DFT results

With PBE0-D3(BJ), we obtain for gaseous BiH2(tBu) a dipole moment of 1.06 D, an energy of the highest-lying occupied molecular orbital of -6.62 eV, a theoretical E_LUMO − E_HOMO of 6.07 eV, an E_ZPE of 349.8 kJ mol⁻¹, a standard absolute molar entropy, 298 K of 376 J/(mol K) and a calculated harmonic wavenumber of the strongest IR absorption band of 1810 1/cm. Calculations on gaseous CuH with ωB97X-D3(BJ) yield a dipole moment of 3.02 D. Calculations on gaseous MoH(NHSi(NH2)3)(CO)5 with ωB97X-D3(BJ) yield a dipole moment of 2.09 D. With rev-vdW-DF2, we obtain for gaseous Ge2H6S (SMILES [GeH3][S][GeH3]) (from the crystal with space group Pbcn, 8 formula units per primitive cell, hypothetical packing copied from the Si analogue) a dipole moment of 1.21 D, a lowest vibrational frequency in the harmonic approximation of 61 1/cm and an average Ge-S bond distance of 2.234 Å.